Calculated properties

1. cubic Cr3 Ge1 (Pm-3n), (001) biaxial strain, ε = -2%: PBEsol (remark: without LO-TO splitting) maximum zone-center phonon frequency (no LO-TO splitting) 359 cm^-1
2. C2HgN2Te2 (P21/c): r2SCAN+D3(BJ) (remark: doubtful: it relaxed to a cell whose proportions differ from the given one's by over 8%; without LO-TO splitting) maximum zone-center phonon frequency (no LO-TO splitting) 2183 cm^-1
3. orthorhombic F4 La1 Lu3 Se4 (Imm2): r2SCAN (remark: without LO-TO splitting) maximum zone-center phonon frequency (no LO-TO splitting) 381 cm^-1
4. hexagonal Ag3 Ni2 Zr1 (P6/mmm): r2SCAN (remark: without LO-TO splitting) maximum zone-center phonon frequency (no LO-TO splitting) 328 cm^-1
5. rhombohedral Ga1 Ge3 Hf2 (R-3m): PBEsol (remark: without LO-TO splitting) maximum zone-center phonon frequency (no LO-TO splitting) 293 cm^-1
6. tetragonal Ga2 Te5 (I4/m): PBEsol (remark: without LO-TO splitting) maximum zone-center phonon frequency (no LO-TO splitting) 227 cm^-1
7. monoclinic Hf2 S1 Se5 Sn1 (Cm), +3% [010] uniaxial strain, lateral dimensions fixed: r2SCAN+D3(BJ) (remark: without LO-TO splitting) maximum zone-center phonon frequency (no LO-TO splitting) 285 cm^-1
8. tetragonal ordered Cs0.5K0.5MgAs (P4mm): PET-OMat-S+D3(BJ) (machine-learned potential) (remark: without LO-TO splitting) maximum zone-center phonon frequency (no LO-TO splitting) 291 cm^-1
9. AlB2-type ZrB2 (P6/mmm), +4.5% shear strain between [11-20] and [1-100]: MACE-MPA-0 (machine-learned potential) (remark: without LO-TO splitting) maximum zone-center phonon frequency (no LO-TO splitting) 772 cm^-1
10. orthorhombic Au5 Tl1 (Cmmm): PBEsol (remark: without LO-TO splitting) maximum zone-center phonon frequency (no LO-TO splitting) 130 cm^-1
11. tetragonal Ir2 Pt1 Ti3 (P4/mmm), (001) biaxial strain, ε = -1.2%: PBEsol (remark: without LO-TO splitting) maximum zone-center phonon frequency (no LO-TO splitting) 298 cm^-1
12. cubic Ba2 O6 Ru1 Zn1 (Fm-3m), +2% [111] uniaxial strain, lateral dimensions fixed: PBEsol (remark: not the ground state; without LO-TO splitting) maximum zone-center phonon frequency (no LO-TO splitting) 699 cm^-1